DFT results

At the HSE06 level, Sc7AlN8 (Pmmm) shows a computed largest energy gap near the Fermi level of 1.073 eV and a computed energy gap between occupied and unoccupied states of 1.073 eV.

According to GW (G0W0 from r2SCAN), In2Ga4AlAs7 (R3m) has a computed largest energy gap near the Fermi level of 0.897 eV and a computed energy gap between occupied and unoccupied states of 0.897 eV.

When undoped CdSiAs2 (chalcopyrite, I-42d) is measured, the band gap is 1.55 eV (298 K, direct). At the r²SCAN level, a Mn dopant on a Si site (Mn(Si)) in chalcopyrite CdSiAs2 (25% Mn-doped) shows a computed largest energy gap near the Fermi level of 0.305 eV and a computed energy gap between occupied and unoccupied states of 0.000 eV.

According to GW (G0W0 from r2SCAN), a Co dopant on an Al site (Co(Al)) (6-fold site) in Bi2Al4O9 (Pbam) (sublattice concentration 1/8) has a computed largest energy gap near the Fermi level of 3.719 eV and a computed energy gap between occupied and unoccupied states of 3.719 eV.

At the CAM-B3LYP level, a neutral Te vacancy defect (v(Te)) (site 5 of 6) in MgCdZn4Te6 (Pmm2) (24-atom simulation cell) shows a computed largest energy gap near the Fermi level of 4.707 eV and a computed energy gap between occupied and unoccupied states of 4.707 eV.

At the HSE06 level, a neutral Mn self-interstitial (Mn(i)) in CaMnF6 (P312) (24-atom simulation cell) (remark: doubtful) shows a computed largest energy gap near the Fermi level of 2.507 eV.

At the N12 level, spinel Ni2GeO4 shows a computed largest energy gap near the Fermi level of 0.740 eV and a computed energy gap between occupied and unoccupied states of 0.740 eV.

At the HISS+SOC level, an Ag dopant on an Au site (Ag(Au)) in antiperovskite Rb3AuO (Pm-3m) (sublattice concentration 1/7) shows a computed largest energy gap near the Fermi level of 1.393 eV and a computed energy gap between occupied and unoccupied states of 1.393 eV.